Simulation summary

Crystal & Symmetry & System & Method & Remark & Result \\
\hline
zinc-blende Ge$_{0.5}$Si$_{0.5}$ & F$\bar{4}$3m & N dopant on a Ge site & DFT-r2SCAN & - & QTAIM charge of the N atom with the defect in the 0 charge state -2.24 e; QTAIM charge of the N atom with the defect in the -1 charge state -2.30 e \\
a free-standing (101) film of 8 cation layers cut from polar orthorhombic (Pca21) Hf0.5Zr0.5O2 & - & polar axis c, Hf and Zr in alternate planes, bare & HSE06 on r²SCAN+rVV10 geometries & this method missed its lab check; the k-mesh can miss a band edge & depth of the bulk valence band maximum below the vacuum level of the positive polar face 6.23 eV; ionization energy (IE) from the bulk VBM at the face with negative polarization charge 8.49 eV \\
am-Ga$_{2}$O$_{3}$ & - & O atom (bonded to 3 Ga at 1.84 to 1.98 Å), defect-free, quenched sample 2 & HSE06 on r²SCAN geometries & such values missed their lab check; a learned potential made the glass & electric quadrupole coupling constant C_Q of the O-17 nucleus 5.22 MHz \\
adsorbed cyclo[CH$_{2}$CH$_{2}$CH$_{2}$CHCH] on the Al-terminated Al$_{3}$Ti(110) surface & - & - & r²SCAN+rVV10//rev-vdW-DF2 & the same calculation in rev-vdW-DF2 missed its lab check & ΔE$_{ads}$ (negative for stable adsorption) -0.56 eV; formation energy referenced to gas-phase CH$_{4}$ and H$_{2}$ 4.87 eV \\
a free-standing (001) film of 2 cation layers cut from brookite (Pbca) TiO2 & - & indexed on a 9.2 × 5.4 × 5.1 Å cell, bare & PBEsol on r²SCAN+rVV10 geometries & not checked against measurements; the film left that phase as it relaxed, and what it became depends on the search & surface excess energy per unit area relative to the parent crystal, averaged over both sides 0.625 J/m^2; absolute vacuum-level difference between the two surfaces 0.00 eV \\
clean Ru(0001) surface & - & surface Ru atom (bonded to 9 Ru, and to N of the adsorbate; level with the adsorbate-free surface's top heavy atom; one of 3 alike) beside intact adsorbed benzotriazole, coverage 0.99 per nm² & r²SCAN+rVV10 & - & smallest bond length d(Ru–Ru) 2.59 Å; max. Ru-Ru bond distance 2.75 Å; Ru–N(ads) bond length 2.26 Å \\
ordered In$_{0.125}$Al$_{0.875}$N & Cm & La dopant on an Al site, an ordered alloy, on the 2a site with 4 N neighbours at a mean 1.91 Å & r²SCAN with HSE06 band edges & - & ZPL position for electron capture by a center of charge +1 3.87 eV; lattice relaxation energy for electron capture by the +1 charge state 0.42 eV; mean phonon energy E$_{ph}$ for capture of an electron by the +1 charge state 63 meV; lower limit on the Huang–Rhys factor for electron capture by a center of charge +1 6.6; classical energy barrier to non-radiative electron capture by the defect in charge state +1 7.16 eV; photoluminescence linewidth at 300 K for recombination of a conduction-band electron with the defect in charge state +1 0.42 eV \\
wurtzite Al0.83Sc0.17N with Lu on 2.08% of the cation sites & - & stress-free, one quasi-random Al39Sc8LuN48 cell & DFT (LDA) & not checked against measurements & lattice parameter a 3.173 Å; unit-cell edge c 4.971 Å \\
regular As-As bond with added H near the interface of Al2O3 on As-terminated In0.5Ga0.5As(001) & - & 1.2 Å into the In0.5Ga0.5As from interface 1, the upper As-terminated (001) face of In0.5Ga0.5As against Al2O3 & HISS & one site in one model; one charge is only metastable; includes a wider rearrangement of the stack; the same calculation in HSE06 missed its lab check & +2/+1 CTL relative to the In$_{0.5}$Ga$_{0.5}$As VBM -0.79 eV \\
2H-MoS$_{2}$ (P63/mmc) substitutionally doped with niobium to 3.7×10²⁰ cm⁻³ (2% of the molybdenum sites) & - & bulk layered crystal, periodic array of neutral dopants, at the undoped r2SCAN+rVV10 lattice, no spin-orbit coupling & r²SCAN on r²SCAN+rVV10 geometries & not checked against measurements & doping-induced valence band edge shift (aligned at the host cores) 0.041 eV; spectral weight retained by the valence band edge 97 %; atom-projected weight of Nb at the valence band edge E$_{V}$ 1.7 %; doping-induced conduction band edge shift (aligned at the host cores) 0.017 eV; band-unfolding weight of the CBM state 98 %; fraction of the conduction band edge state on niobium 0.3 % \\
a free-standing (10-10) film of 6 cation layers cut from wurtzite (P63mc) ZnO & - & 2×1 cell, bare & r²SCAN+rVV10 & not checked against measurements & average bond length d$_{avg}$ of surface O coordinated to 3 metal atoms 1.89 Å; mean Bader charge of 3-coordinate oxygen at the surface -1.22 e; average bond length d$_{avg}$ of surface O coordinated to 4 metal atoms 1.95 Å; mean Bader charge of 4-coordinate oxygen at the surface -1.25 e \\
aqueous [Ag(NH3)4]⁺ & - & tetrahedral, singlet & B3LYP-D4/C-PCM with no outer waters & - & shortest bond length from Ag to ammonia 2.389 Å; longest bond length from Ag to ammonia 2.397 Å \\
free-electron attachment to vapor-phase C$_{2}$HCl$_{3}$ releasing one chlorine atom and leaving CCl$_{2}$CH⁻ as a loosely bound adduct of its fragments & - & parent molecule: trichloroethylene & CCSD(T)//ωB97X-D3(BJ) & not checked against measurements & thermodynamic threshold energy at 0 K 0.95 eV \\
gas-phase reaction BBr3(PH3) → BBr3 + PH3 & - & - & PBE0-D3(BJ) & - & B-L bond length in the reactant (L = leaving ligand, bound through P) 1.951 Å; total bond order to the leaving ligand (Wiberg-Mayer analysis) 0.90; relaxed force constant of the breaking bond 171 N/m; QTAIM charge of the leaving ligand in the reactant 0.18 e; D$_{e}$ to unrelaxed fragments 165 kJ/mol \\
amorphous In-Ga-Zn oxide (In:Ga:Zn = 1:1:2) & - & O atom (bonded to 1 In, 1 Ga and 1 Zn; 2.90 Å from the defect) at an O vacancy (charge 0; the missing O was bonded to 1 In and 2 Ga; nearest metals Ga at 1.5 Å, Ga at 1.6 Å, In at 2.3 Å, Zn at 3.1 Å and Ga at 3.4 Å) & HSE06 on r²SCAN geometries & such values missed their lab check; a learned potential made the glass & electric quadrupole coupling constant C_Q of the O-17 nucleus 5.27 MHz \\
2×1-reconstructed Si(001) with unrebonded SB steps, otherwise H-terminated & - & reaction CH3* + H* → CH4(g) (recombinative desorption) at two neighbouring atoms of a step's edge (Si-CH3 and Si-H), 4.73 nm² cell & RPBE//r²SCAN+rVV10 & r2SCAN+rVV10 missed its lab check on barriers; a spin crossing wasn't calculated; a state with two lone dangling bonds may have a lower, spin-polarized form & forward activation energy 2.87 eV \\